{"compound": "α-quartz silicon(IV) oxide", "space_group": "No. 154", "system": "Be-on-Si substitution, charge state -2, C2 symmetry", "method": "HSE06 at r2SCAN's lattice", "average distance between the defect Be atom and 4 neighboring O atoms [Å]": 1.623}